Simulation summary

AlAuCu₂S₄ (I4̄2m, #121), Zn_{Al}, 1 in every 4 substituted by PBEsol+DMFT -> largest lasting moment of a d shell in the paramagnet 0.020 μB, largest instantaneous moment of a d shell 0.429 μB
BW, film, in (100) orientation,, approximately 10 Å thick, with Fe on the outermost W sites by PBEsol+DMFT -> largest lasting moment of a d shell in the paramagnet 1.567 μB, largest instantaneous moment of a d shell 2.192 μB
Co₃Fe₄ (R3̄m, #166) by PBEsol+DMFT -> largest lasting moment of a d shell in the paramagnet 2.311 μB, largest instantaneous moment of a d shell 2.622 μB
LaRhNiSnAs (P4/nmm), (100) surface, 6.4 Å film by PBEsol+DMFT -> largest lasting moment of a d shell in the paramagnet 0.127 μB, largest instantaneous moment of a d shell 1.177 μB, mass enhancement of the quasiparticles 1.175